r2SCAN+rVV10 gives CH2F2 on α-quartz SiO2(0001) with 9.7 geminal silanols per nm² (coverage 0.70 per nm², intact) a surface preparation energy (distortion to the adsorption geometry) of 0.03 eV, a distortion energy of the adsorbate, E_dist,ads of 0.01 eV, a ΔE_int of the deformed adsorbate and slab of -0.34 eV, a change in nonlocal dispersion energy on adsorption of -0.13 eV, a change in zero-point energy upon adsorption of 0.02 eV and a highest harmonic wavenumber of the adsorbate of 3133 cm-1.
r2SCAN+rVV10 gives CH3F adsorbed on hydroxylated α-Al2O3(0001), with 15.3 bridging OH per nm² (coverage 0.73 per nm², intact) a surface preparation energy (distortion to the adsorption geometry) of 0.02 eV, a distortion energy of the adsorbate, E_dist,ads of 0.00 eV, a ΔE_int of the deformed adsorbate and slab of -0.36 eV, a change in nonlocal dispersion energy on adsorption of -0.12 eV, a change in zero-point energy upon adsorption of 0.03 eV and a highest harmonic wavenumber of the adsorbate of 3137 cm-1.
r2SCAN+rVV10 gives AlMe2Cl adsorbed on bare TiN(111), ending in Ti (coverage 1.08 per nm², intact) (remark: the slab's magnetism is unchecked; the slab's magnetism is probably much exaggerated; at best metastable, as a reacted form is lower in r2SCAN+rVV10) a surface preparation energy (distortion to the adsorption geometry) of 0.15 eV, a distortion energy of the adsorbate, E_dist,ads of 3.07 eV, a ΔE_int of the deformed adsorbate and slab of -6.11 eV and a change in nonlocal dispersion energy on adsorption of -0.52 eV.
r2SCAN+rVV10 gives 2,2,6,6-tetramethyl-3,5-heptanedione (enol) adsorbed on Si(100)-(2×1), with one H on each dimer atom (coverage 0.42 per nm², intact) (remark: at best metastable, as a reacted form is lower in r2SCAN+rVV10) a surface preparation energy (distortion to the adsorption geometry) of 0.01 eV, a distortion energy of the adsorbate, E_dist,ads of 0.01 eV, a ΔE_int of the deformed adsorbate and slab of -0.51 eV and a change in nonlocal dispersion energy on adsorption of -0.41 eV.
r2SCAN+rVV10 gives ZnMe2 adsorbed on β-Si3N4(0001) with 6.0 NH2 and 6.0 NH per nm² (coverage 0.67 per nm², intact) a surface preparation energy (distortion to the adsorption geometry) of 0.25 eV, a distortion energy of the adsorbate, E_dist,ads of 0.31 eV, a ΔE_int of the deformed adsorbate and slab of -1.18 eV and a change in nonlocal dispersion energy on adsorption of -0.26 eV.
r2SCAN+rVV10 predicts that SiCl4 on the hydroxylated (-111) facet of monoclinic-phase ZrO2 bearing 4.5 bridging OH nm⁻² (coverage 0.75 per nm², intact) (remark: partly dissociated, with a bond stretched by over 18%; a bond of the surface opens) has a surface preparation energy (distortion to the adsorption geometry) of 2.48 eV, a distortion energy of the adsorbate, E_dist,ads of 4.28 eV, a ΔE_int of the deformed adsorbate and slab of -9.03 eV, a change in nonlocal dispersion energy on adsorption of -0.56 eV, a change in zero-point energy upon adsorption of 0.03 eV and a highest harmonic wavenumber of the adsorbate of 704 cm-1.
r2SCAN+rVV10 gives OH on the 0.5 ML threefold-O (2×1) precovered Mo(110) surface (coverage 0.89 per nm², intact) a surface preparation energy (distortion to the adsorption geometry) of 0.16 eV, a distortion energy of the adsorbate, E_dist,ads of 0.01 eV, a ΔE_int of the deformed adsorbate and slab of -4.45 eV, a change in nonlocal dispersion energy on adsorption of -0.16 eV, a change in zero-point energy upon adsorption of 0.14 eV and a highest harmonic wavenumber of the adsorbate of 3707 cm-1.
r2SCAN+rVV10 predicts that dicobalt hexacarbonyl tert-butylacetylene adsorbed on fluorinated monoclinic HfO2(-111), with 18.3 F per nm² (coverage 0.76 per nm², intact) (remark: the surface is metastable, as it has a lower form; a bond of the surface opens) has a surface preparation energy (distortion to the adsorption geometry) of 0.37 eV, a distortion energy of the adsorbate, E_dist,ads of 0.08 eV, a ΔE_int of the deformed adsorbate and slab of -1.42 eV and a change in nonlocal dispersion energy on adsorption of -0.68 eV.
r2SCAN+rVV10 predicts that AlMe2Cl on the clean, unpassivated GaSb(110) surface (coverage 0.63 per nm², intact) has a surface preparation energy (distortion to the adsorption geometry) of 0.27 eV, a distortion energy of the adsorbate, E_dist,ads of 0.66 eV, a ΔE_int of the deformed adsorbate and slab of -2.31 eV and a change in nonlocal dispersion energy on adsorption of -0.34 eV.
r2SCAN+rVV10 gives W(CO)6 adsorbed on hydroxylated wurtzite ZnO(10-10), with 3.0 terminal OH, 3.0 bridging OH and 3.0 H2O per nm² (coverage 0.75 per nm², intact) a surface preparation energy (distortion to the adsorption geometry) of 0.01 eV, a distortion energy of the adsorbate, E_dist,ads of 0.02 eV, a ΔE_int of the deformed adsorbate and slab of -0.61 eV and a change in nonlocal dispersion energy on adsorption of -0.41 eV.
r2SCAN+rVV10 predicts that Ti(NMe2)4 adsorbed on Ru(0001), with a full layer of H in fcc hollows (coverage 0.99 per nm², intact) (remark: at best metastable, as a reacted form is lower in r2SCAN+rVV10) has a surface preparation energy (distortion to the adsorption geometry) of 0.01 eV, a distortion energy of the adsorbate, E_dist,ads of 0.12 eV, a ΔE_int of the deformed adsorbate and slab of -1.05 eV and a change in nonlocal dispersion energy on adsorption of -0.80 eV.